formula & symmetry & system & method & electron effective mass [m_e] & experiment \\
\hline
PtHfSi & F$\bar{4}$3m, No. 216 & biaxially strained by +2.4% in the (001) plane & DFT-LDA & 1.24 & - \\
ScGa2AlN4 & P-4m2 & - & DFT (PBEsol) & 0.29 & - \\
α-LiFeO2-type lithium indium oxide & - & biaxially strained by -1% in the (001) plane & DFT (PBE) & 0.29 & - \\
GaBPSb & P3m1, No. 156 & - & DFT (PBE) & 0.39 & - \\
antifluorite lithium telluride & - & uniaxial strain ∥ [111]: +1.2% & vdW-DF & 0.27 & - \\
2H-zinc(II) selenide & - & - & DFT-LDA & 0.09 & ZnSe (cubic, F-43m): electron mass = 0.17 m_e \\
rutile MgF2 & P42/mnm & at 6 GPa & DFT (PBEsol) & 0.53 & - \\
antifluorite rubidium selenide & - & - & DFT (PBE) & 0.32 & - \\
zinc-blende beryllium sulphide & - & at 9 gigapascals & DFT (PBEsol) & 0.34 & - \\
BN & P-6m2 & - & rev-vdW-DF2 & 0.83 & - \\
AlGa$_{3}$P$_{4}$ & P$\bar{4}$3m, No. 215 & - & GLLB-SC & 0.34 & - \\
2H-SiC & P63mc & +2.25% shear strain between [0001] and [11-20] & r²SCAN+rVV10 & 0.35 & unstrained SiC (α, wurtzite, P63mc): electron mass = 0.6 m_e \\